Computed values

bare Ru(0001), H2O adsorbed on a full inhibitor layer of HCOOH (bound by HCOOH → CHO2* + ½ H2; 7.6 per nm²), 1.57 nm² cell / r2SCAN+rVV10 / shortest distance from the molecule's O to the surface's Ru: 2.19 Å / shortest distance from the molecule's H to the surface's O: 1.66 Å / Bader charge of the adsorbate: 0.08 e